First-principles data

| compound | symmetry | theory | density [g/cm³] | energy above competing phases [meV/atom] | cohesive energy [eV/atom] |
|---|---|---|---|---|---|
| magnesium thioaluminate | R-3m, #166 | DFT-r2SCAN | 2.32 | 29 | 4.33 |